crystal, system, functional, remark, ¹⁷O NMR quadrupolar coupling parameter C_Q [MHz]
amorphous InGaZnO₄ cooled from the melt at 3 K/ps, "O atom (bonded to 1 In and 2 Ga; 3.16 Å from the defect) at an O vacancy (charge +2; the missing O was bonded to 1 In, 1 Ga and 1 Zn; nearest metals Ga at 2.2 Å, In at 2.3 Å, Zn at 2.3 Å, Zn at 2.7 Å and Zn at 3.2 Å)", LAK on r²SCAN geometries, such values missed their lab check; a learned potential made the glass, 4.55